## NbW2Mo9 in Immm, #71
AM05 results
remark: doubtful: it includes the strain energy of another functional's geometry
mixing energy relative to NbMo3 and WMo3 in the Immm structure: -5.108 meV atom⁻¹